Computed values

When Ca4Bi2O (space group I4/mmm) is calculated with PBE0@PBE, the computed energy band gap is 2.25 eV.
When high-temperature tetragonal NbPO₅ (+2.25% shear strain between [001] and [100]) is calculated with HSE06@PBE, the computed energy band gap is 5.31 eV.
We ran MACE-MPA-0 (machine-learned potential) on InAuO (space group Cmme) (at 9 GPa) and found that its V/N is 17.6 A^3/atom.
We ran DFT (r2SCAN) on the potassium iron fluoride K₃Fe₂F₇ (space group I4/mmm) and found that its magnetic moment per atom is 0.00 μB per atom.
We ran SCAN on the magnesium hafnium oxide MgHfO₃ (space group R3c) (remark: doubtful: it includes the strain energy of another functional's geometry) and found that its ΔHf is -3.55 eV/atom.
We ran LDA (VWN) on an atomically thin sheet of lead tin selenide PbSnSe₃ (+1.2% uniaxial strain in its plane, at right angles to a shortest lattice vector) and found that its density of electronic states g(E) within roughly 0.2 eV on either side of the Fermi level is 0.380 states/eV per atom.
When Ni2GeSi (space group P21/m) is calculated with DFT-PBEsol, the d_min(Si–first shell) is 2.263 Å and the maximum distance from Si to its first-shell neighbors is 2.385 Å.
We ran revPBE on cubic TiC (remark: doubtful: it includes the strain energy of another functional's geometry) and found that its ΔHf is -0.87 eV/atom. Measurements on TiC (Fm-3m) find a formation enthalpy of -185 kJ/mol, or -0.959 eV/atom (NaCl type, 298 K).